First-principles data

Crystal  System  Theory  Remark  Result
Ti-doped polar orthorhombic ZrO2 (Pca2₁) with Ti on 25% of cation sites  all stresses relaxed to zero, one SQS model Zr24Ti8O64, homogeneous (not domain-wall) switching with polar and spacer layers swapped  r²SCAN  not checked against measurements  ΔE_sw (switching barrier) 2.2 meV per formula unit; ΔE(reversed − initial), same dopant site occupancy -15.5 meV per formula unit; c-axis spontaneous polarization, half the polarization change on switching 27.6 μC/cm2
Gd-substituted wurtzite AlN (4.17% cation-site substitution)  σ = 0, Al46Gd2N48 SQS (one configuration), lowest path found for P reversal of 48 f.u., no constraint on the path  PBEsol  not checked against measurements  ΔE_sw (switching barrier) 81.8 meV per formula unit
polar orthorhombic (Pca21) ZrO2 with Yb on 6.25% of the cation sites and compensating vacancies on 1.56% of the O sites  stress-free, one quasi-random Zr30Yb2O63 cell, uniform polarization reversal with oxygen crossing the cation planes, through Pbcm  r²SCAN  not checked against measurements  ΔE_sw (switching barrier) 146.9 meV per formula unit; ΔE(reversed − initial), same dopant site occupancy 2.1 meV per formula unit; c-axis spontaneous polarization, half the polarization change on switching 67.7 μC/cm2
Ga-doped polar orthorhombic Hf0.5Zr0.5O2 (Pca2₁) with Ga on 6.25% of cation sites and charge-compensating vacancies on 1.56% of O sites  (001) epitaxial film, -3% biaxial strain, alloy modeled by one Hf15Zr15Ga2O63 SQS, polarization reversal of 32 formula units along the lowest path found without constraints  r²SCAN+rVV10  not checked against measurements; the path passes a structure below both polar states  ΔE_sw (switching barrier) 27.4 meV per formula unit
In-substituted wurtzite AlN (33.3% cation-site substitution)  (0001) film, -1% biaxial strain, Al32In16N48 SQS cell, homogeneous polarization switching via the h-BN-like structure  PBEsol  not checked against measurements  ΔE_sw (switching barrier) 561.0 meV per formula unit; ΔE(reversed − initial), same dopant site occupancy -0.2 meV per formula unit; c-axis spontaneous polarization, half the polarization change on switching 130.1 μC/cm2
Gd-doped polar orthorhombic ZrO2 (Pca2₁) with Gd on 6.25% of cation sites and charge-compensating vacancies on 1.56% of O sites  (111) epitaxial film, 0% biaxial strain, alloy modeled by one Zr30Gd2O63 SQS, polarization reversal of 32 formula units along the lowest path found without constraints  r²SCAN  not checked against measurements  ΔE_sw (switching barrier) 16.4 meV per formula unit
aluminum- and scandium-doped Pca2_1 ZrO2 with the two dopants on 3.12% and 3.12% of the cation sites respectively and 1.56% of the O sites vacant for charge compensation  cell relaxed to zero stress, single Zr30AlScO63 SQS, all units switched together via the tetragonal structure  PBEsol  not checked against measurements  ΔE_sw (switching barrier) 39.2 meV per formula unit; ΔE(reversed − initial), same dopant site occupancy 29.4 meV per formula unit; c-axis spontaneous polarization, half the polarization change on switching 48.0 μC/cm2
wurtzite-type GaN with magnesium substituted on 12.5% and silicon on 12.5% of the cation sites  zero stress, single Ga36Mg6Si6N48 SQS, homogeneous polarization switching via the nonpolar h-BN-like phase  LDA  not checked against measurements  ΔE_sw (switching barrier) 408.1 meV per formula unit; ΔE(reversed − initial), same dopant site occupancy 1.5 meV per formula unit; c-axis spontaneous polarization, half the polarization change on switching 137.0 μC/cm2
Dy-doped polar orthorhombic HfO2 (Pca2₁) with Dy on 12.5% of cation sites and charge-compensating vacancies on 3.12% of O sites  σ = 0, Hf28Dy4O62 SQS (one configuration), lowest path found for P reversal of 32 f.u., no constraint on the path  HSE06 on r²SCAN+rVV10 geometries  not checked against measurements  ΔE_sw (switching barrier) 35.1 meV per formula unit
Ga-substituted wurtzite Al0.75Sc0.25N (8.33% cation-site substitution)  (0001) epitaxial film, +3% biaxial strain, alloy modeled by one Al32Sc12Ga4N48 SQS, polarization reversal of 48 formula units along the lowest path found without constraints  HSE06 on r²SCAN+rVV10 geometries  not checked against measurements  ΔE_sw (switching barrier) 54.8 meV per formula unit
B-substituted wurtzite Al0.67Sc0.33N (8.33% cation-site substitution)  (0001) epitaxial film, -1% biaxial strain, alloy modeled by one Al28Sc16B4N48 SQS, polarization reversal of 48 formula units along the lowest path found without constraints  HSE06 on r²SCAN+rVV10 geometries  not checked against measurements  ΔE_sw (switching barrier) 47.5 meV per formula unit
polar orthorhombic (Pca21) Hf0.5Zr0.5O2 with Si on 6.25% of the cation sites and uncompensated vacancies on 3.12% of the O sites  stress-free, one quasi-random Hf15Zr15Si2O62 cell, uniform polarization reversal with the polar and spacer layers swapping roles  PBEsol  not checked against measurements; the polar phase is strongly distorted  ΔE_sw (switching barrier) 37.1 meV per formula unit; ΔE(reversed − initial), same dopant site occupancy 22.2 meV per formula unit; c-axis spontaneous polarization, half the polarization change on switching 38.7 μC/cm2
wurtzite AlN with Mg on 4.17% of the cation sites and Zr on 4.17% of the cation sites  stress-free, one quasi-random Al44Mg2Zr2N48 cell, uniform polarization reversal through the layered hexagonal structure  r²SCAN+rVV10  not checked against measurements  ΔE_sw (switching barrier) 189.7 meV per formula unit; ΔE(reversed − initial), same dopant site occupancy 2.3 meV per formula unit; c-axis spontaneous polarization, half the polarization change on switching 130.1 μC/cm2
La-substituted wurtzite GaN (16.7% cation-site substitution)  (0001) film, +3% biaxial strain, Ga40La8N48 SQS cell, homogeneous polarization switching via the h-BN-like structure  r²SCAN+rVV10  not checked against measurements  ΔE_sw (switching barrier) 361.6 meV per formula unit; ΔE(reversed − initial), same dopant site occupancy 5.6 meV per formula unit; c-axis spontaneous polarization, half the polarization change on switching 108.8 μC/cm2
wurtzite-type AlN with magnesium substituted on 16.7% and tantalum on 8.33% of the cation sites  (0001) epitaxial film, +3% biaxial strain, alloy modeled by one Al36Mg8Ta4N48 SQS, polarization reversal of 48 formula units along the lowest path found without constraints  PBEsol  not checked against measurements  ΔE_sw (switching barrier) 62.3 meV per formula unit
wurtzite AlN co-doped with Be on 8.33% of cation sites and O on 8.33% of anion sites  zero stress, single Al44Be4N44O4 SQS, homogeneous polarization switching via the nonpolar h-BN-like phase  r²SCAN  not checked against measurements  ΔE_sw (switching barrier) 230.4 meV per formula unit; ΔE(reversed − initial), same dopant site occupancy -0.7 meV per formula unit; c-axis spontaneous polarization, half the polarization change on switching 133.6 μC/cm2
lanthanum- and gadolinium-doped Pca2_1 HfO2 with the two dopants on 3.12% and 3.12% of the cation sites respectively and 1.56% of the O sites vacant for charge compensation  σ = 0, Hf30LaGdO63 SQS (one configuration), lowest path found for P reversal of 32 f.u., no constraint on the path  r²SCAN  not checked against measurements  ΔE_sw (switching barrier) 50.4 meV per formula unit
polar orthorhombic (Pca21) HfO2 with Cd on 6.25% of the cation sites and compensating vacancies on 3.12% of the O sites  stress-free, one quasi-random Hf30Cd2O62 cell, uniform polarization reversal through the tetragonal structure  r²SCAN  not checked against measurements; the tetragonal structure is distorted  ΔE_sw (switching barrier) 57.2 meV per formula unit; ΔE(reversed − initial), same dopant site occupancy 30.8 meV per formula unit; c-axis spontaneous polarization, half the polarization change on switching 44.5 μC/cm2
w-Al0.75Sc0.25N with 12.5% Si and 4.17% compensating vacancies on the cation sublattice  σ = 0, Al28Sc12Si6N48 SQS (one configuration), lowest path found for P reversal of 48 f.u., no constraint on the path  r²SCAN+rVV10  not checked against measurements  ΔE_sw (switching barrier) 66.1 meV per formula unit
polar orthorhombic (Pca21) ZrO2 with Mn on 9.38% of the cation sites and compensating vacancies on 4.69% of the O sites  stress-free, one quasi-random Zr29Mn3O61 cell, uniform polarization reversal with oxygen crossing the cation planes, through Pbcm  HSE06 on r²SCAN+rVV10 geometries  not checked against measurements; a more distorted form of the stress-free polar phase is lower  ΔE_sw (switching barrier) 169.1 meV per formula unit
wurtzite-type Al0.67Sc0.33N with magnesium substituted on 2.08% and titanium on 2.08% of the cation sites  σ = 0, Al30Sc16TiMgN48 SQS (one configuration), lowest path found for P reversal of 48 f.u., no constraint on the path  LDA  not checked against measurements  ΔE_sw (switching barrier) 26.6 meV per formula unit
Y-substituted wurtzite GaN (16.7% cation-site substitution)  (0001) film, 0% biaxial strain, Ga40Y8N48 SQS cell, homogeneous polarization switching via the h-BN-like structure  PBEsol  not checked against measurements  ΔE_sw (switching barrier) 420.2 meV per formula unit; ΔE(reversed − initial), same dopant site occupancy 2.4 meV per formula unit
Lu-substituted wurtzite AlN (33.3% cation-site substitution)  (0001) film, +1% biaxial strain, Al32Lu16N48 SQS cell, homogeneous polarization switching via the h-BN-like structure  r²SCAN  not checked against measurements  ΔE_sw (switching barrier) 264.8 meV per formula unit; ΔE(reversed − initial), same dopant site occupancy 1.7 meV per formula unit; c-axis spontaneous polarization, half the polarization change on switching 103.4 μC/cm2
HfO2:(Gd,Ta) in the polar Pca2₁ phase, on 6.25% and 6.25% of cation sites respectively  σ = 0, Hf28Gd2Ta2O64 SQS (one configuration), lowest path found for P reversal of 32 f.u., no constraint on the path  r²SCAN+rVV10  not checked against measurements  ΔE_sw (switching barrier) 54.8 meV per formula unit